DFT results

Crystal & Case & Theory & Remark & Doping reaction energy (reactant: bixbyite Gd2O3, by-product: monoclinic ZrO2) [eV per Gd] \\
\hline
a free-standing (111) film of 6 cation layers cut from polar orthorhombic (Pca21) ZrO2 & polar axis c, with 1 × (OH⁻ added on the positive face and H⁺ added on the negative face), doped with 2 Gd for Zr and 1 O vacancy per 46 Å² cell, dopants in the outermost cation layer at the polarization's positive face & one-shot HSE06 on r²SCAN+rVV10 orbitals and geometries & not checked against measurements; includes a lasting rearrangement of the host & -0.935 \\